| Compound | Symmetry | System | Method | Ionization energy [eV] |
|---|---|---|---|---|
| CdCa<sub>2</sub>As<sub>2</sub>(1 0 0) surface | Cmc2<sub>1</sub> | 8.6 Å film | DFT-r2SCAN | 4.16 |